At the r²SCAN+SOC level, CaY₂Cu₆(101̄0) surface (space group P6/mmm, No. 191) (6.3 Å film) shows a work function of 3.68 eV.

According to optB86b-vdW, the (110) surface of ZnSnBi2 (space group I-42d) (9.1 Å film) (remark: doubtful: it includes the strain energy of another functional's geometry) has a surface energy of 0.48 J/m².

At the vdW-DF2 level, ZrCuSn(112̄0) surface (space group P6̄m2, No. 187) (8.8 Å film) shows a computed band gap of 0.00 eV.

According to PBEsol, Ca₄AuSnN₂(010) surface (space group Amm2, No. 38) (7.0 Å film) has a surface energy of 1.02 J/m².

According to SG4, a film with its surfaces parallel to the (001) planes of LaIr₄Ge₆ (about 9 Å thick (on the ordered crystal's own axes), with Pb for the outermost Ge) has a work function of 3.93 eV.

At the PET-MAD-S 1.6 (machine-learned potential) level, the (110) surface of ZrTiPdIn (space group P4mm) (12.8 Å film) shows a surface energy of 1.43 J/m².

According to r²SCAN+D3(BJ)-ATM, Mg₂CdZnSe₄(112̄0) surface (space group P3m1, No. 156) (4.2 Å film) has an ionization energy of 6.42 eV.

At the LDA level, Co₂ZrSi₂ (space group I4/mmm, No. 139) shows a density of states within about 0.4 eV of the Fermi level of 0.592 states/eV per atom.

At the r2SCAN level, W substituting for Ge in Hf5Ge3 (space group P63/mcm) (1 in 12) (remark: doubtful) shows a substitution energy of 2.83 eV.

According to r2SCAN, SrCaMg₆ (space group P4/mmm, No. 123) has a volume of 27.1 Å³ per atom.

At the rev-vdW-DF2 level, Al_W× in Ti₂WAl (space group Fm3̄m, No. 225) (32-atom cell) shows a density of states within about 0.4 eV of the Fermi level of 0.625 states/eV per atom.

According to LDA, Sc₄InBiN₂ (space group P6̄m2, No. 187) (remark: doubtful: it includes the strain energy of another functional's geometry) has a formation energy of -1.48 eV per atom.

According to HISS, TlCrVI₆(112̄0) surface (space group P312, No. 149) (7.1 Å film) has an electron affinity of 4.77 eV.

At the HSEsol level, FePt₂(112̄0) surface (space group P6₃/mmc, No. 194) (8.6 Å film) shows a computed band gap of 0.00 eV.

According to LDA, the (100) surface of Ti2Ni2Sn (space group P42/mnm) (13.5 Å film) has a work function of 3.96 eV.

According to HSE06, TiRu₄NiAl₂ (space group R3̄m, No. 166) has a density of states within about 0.4 eV of the Fermi level of 0.407 states/eV per atom.

At the r2SCAN level, a neutral Te vacancy (next to 3 Ba, 2 Ca and 1 Y) in Ba2CaYTe4 (space group P2/m) (32-atom cell) shows a mean outward shift of the defect site's first shell of neighbours of -0.037 Å and a largest shift of a host atom of 0.090 Å.

At the HSE06+BSE level, α-yttrium fluorosulfide(100) surface (space group P4/nmm, No. 129) (3.7 Å film) shows a binding energy of the lowest direct exciton of 2.321 eV and an energy of the lowest bright exciton of 2.152 eV.

According to PBEsol, HNiOCl(112̄0) surface (space group P6₃mc, No. 186) (6.6 Å film) has a largest spin moment on one atom of 1.530 μB.

At the LDA level, Ba3Pt4Zn7 (space group P-1) shows a density of states within about 0.4 eV of the Fermi level of 0.422 states/eV per atom.

According to mBEEF, TaPt₂(001) surface (space group Pnma, No. 62) (4.3 Å film) has a density of states within about 0.2 eV of the Fermi level of 0.560 states/eV per atom.

According to HSE06, V_O× (4-fold site) in SrTcO₃ (space group Imma, No. 74) (30-atom cell) has a density of states within about 0.4 eV of the Fermi level of 0.383 states/eV per atom.

According to r2SCAN, Ba₆Ca₂Ru₄O₁₇Cl (space group C2/m, No. 12) has a lattice constant a of 10.38 Å, a lattice constant b of 5.785 Å and a lattice constant c of 14.41 Å.

According to HSE06, Re substituting for W (site 1 of 3) in Ta3W3Mo (space group Cm) (1 in 12) has a density of states within about 0.4 eV of the Fermi level of 0.495 states/eV per atom.